Computed values

| Crystal | Space group | System | Functional | Result |
|---|---|---|---|---|
| LiBeVO4 | I-4, tetragonal | gap: HSE06, wavelength: 589, thickness: 500 | an independent-particle absorption spectrum (r²SCAN+U, shifted to HSE06's gap) | calculated offset of the absorption edge above E_g 0.07 eV; real part of the complex refractive index at 589 nm 1.95; 589 nm birefringence 0.050 |
| ordered TiGe0.5Si1.5 | C2, monoclinic | (13-1) surface plane | DFT-r2SCAN | r2SCAN-calculated energy of nondissociative adsorption of N2 -0.70 eV |
| K2Sn2O3 | I213 | - | DFT-r2SCAN | magnetic moment 0.0 μB per atom |
| Sc5Si4 | Pnma, orthorhombic | - | DFT-r2SCAN | density 3.28 g/cm3; ΔE vs. competing phases 21 meV per atom; cohesive energy 5.13 eV per atom; DOS(E_F) 0.75 per eV per atom |